With r2SCAN meta-GGA, we obtain for the 24 In atoms in amorphous InGaZnO4 of low density (4.75 g/cm³) (defect-free, quenched sample 8) (remark: not checked against measurements; a learned potential made the glass) a one-sigma scatter of initial-state 1s BE shifts among In atoms of 0.26 eV, a most negative initial-state In 1s XPS chemical shift from the mean binding energy of -0.42 eV and a highest initial-state In 1s core-level shift (CLS) with respect to the atoms' mean binding energy of 0.45 eV.